r2SCAN meta-GGA predicts that Ga3Co5 in Cmmm has a formation energy of -0.1 eV per atom.
r2SCAN meta-GGA predicts that TiNb2C3 in C2/m has a states at the Fermi level of 0.31 per eV per atom.
r2SCAN meta-GGA predicts that AuRu6Nb5 in Immm has a reflectance (450 nm) of 60 %, a reflectance (550 nm) of 61 %, a reflectance (633 nm) of 60 % and a reflectance (650 nm) of 59 %.
r2SCAN+rVV10 gives AuTeCl7 in P-1 a formation energy of -0.7 eV per atom.
r2SCAN+U+rVV10 predicts that VInCs2I6 in C2/m has a mean electron effective mass of 3.10 electron masses.
r2SCAN meta-GGA predicts that Hf2Zr4C3P3 in C2/c has a mean Bader charge (Hf) of 1.92 e, a mean Bader charge (Zr) of 1.85 e, a mean Bader charge (C) of -2.15 e and a mean Bader charge (P) of -1.59 e.
r2SCAN+rVV10 shifted to the HSE06 gap gives Ga2RaPo4 in I422 a computed onset above band gap of 1.27 eV, an onset of direct absorption at 10 per μm of 2.03 eV, a direct absorption at 589 nm of 19 per μm and an efficiency of an ideal solar cell 0.5 μm thick by direct absorption of 5.0 %.
r2SCAN+rVV10 gives TeAt in C2/m a volume of 40 Å³ per atom.
r2SCAN meta-GGA gives Nb6O in C2/m an elastic constant (C11) of 276 GPa, an elastic constant (C12) of 136 GPa, an elastic constant (C13) of 190 GPa, an elastic constant (C22) of 308 GPa, an elastic constant (C23) of 136 GPa and an elastic constant (C33) of 281 GPa.
HSE06 hybrid DFT gives Cr2Sr2CsF11 in I4/mmm a computed band gap of 6.0 eV.
r2SCAN+rVV10 shifted to the HSE06 gap gives C11H16N2O6Zn in P1 an onset of direct absorption at 1 per μm of 5.35 eV, a computed onset above band gap of 0.04 eV, an onset of direct absorption at 10 per μm of 5.87 eV, a direct absorption at 589 nm of 0.00 per μm and an efficiency of an ideal solar cell 0.5 μm thick by direct absorption of 0.0 %.
r2SCAN meta-GGA predicts that GaRu2CaC in Cmcm has an absorption of a small sphere in water (400 to 700 nm) of 19 μm²/μm³ and an absorption of a small sphere in water (700 to 1350 nm) of 5.4 μm²/μm³.
r2SCAN + spin-orbit coupling gives NASICON-type Zr2Na4Ge3O12 a valence spin splitting of 0.00 meV, a valence spin splitting coefficient α of 0.00 eV Å, a conduction spin splitting of 0.00 meV and a conduction spin splitting coefficient α of 0.00 eV Å.
r2SCAN meta-GGA gives Ru4ThY3 in R-3m a permittivity at 633 nm (ε1) of -0.77 and a permittivity at 633 nm (ε2) of 16.
r2SCAN+U gives NpLiClF4 in C2/m a sizes of spin moments (with spin-orbit coupling, Np) of 2.41 μB and a net spin moment (with spin-orbit coupling) of 2.87 μB per formula unit.
r2SCAN meta-GGA predicts that Pd2Sr in P6_3/mmc has an interband ε2 (0.5 eV) of 18, an interband ε2 (0.75 eV) of 26, an interband ε2 (1 eV) of 30, an interband ε2 (1.25 eV) of 38, an interband ε2 (1.5 eV) of 25 and an interband ε2 (2 eV) of 18.
r2SCAN meta-GGA gives RhNi4Hf in F-43m a states at Fermi level with spin-orbit coupling of 0.76 per eV per atom and a cohesive energy with spin-orbit coupling of 5.32 eV/atom.
r2SCAN meta-GGA predicts that Ni4Pd2Pt in Cmmm has a sizes of spin moments (with spin-orbit coupling, Ni) of 0.88 μB, a sizes of spin moments (with spin-orbit coupling, Pd) of 0.21 μB, a sizes of spin moments (with spin-orbit coupling, Pt) of 0.24 μB and a net spin moment (with spin-orbit coupling) of 3.86 μB per formula unit.
HSE06 hybrid DFT predicts that Cr3SBr4Cl3 in P3m1 has a sizes of the largest moments within atomic spheres (Cr) of 2.85 μB and a sizes of the largest moments within atomic spheres (S) of 0.19 μB.
r2SCAN meta-GGA gives Mg5ScY6 in Immm a mean Bader charge (Y) of 0.94 e, a mean Bader charge (Sc) of -1.86 e and a mean Bader charge (Mg) of -0.75 e.
r2SCAN meta-GGA predicts that TcSrTeO6 in P312 has a mean electron effective mass of 2.80 electron masses.
r2SCAN meta-GGA predicts that PtYCa2 in Amm2 has a bulk modulus of 36 GPa.
r2SCAN meta-GGA predicts that Ru5NbY2B2 in P4/mbm has a unscreened plasma energy of free electrons of 3.73 eV, a least unscreened plasma energy over polarisations of 3.03 eV, a lowest plasmon of 13.26 eV, a sunlight absorbed by an opaque piece of 45 %, a daylight through a 10 nm film of 19 % and a width of hyperbolic range of 0.00 eV.
r2SCAN meta-GGA gives SnAgY2 in Amm2 a volume of 27 Å³ per atom.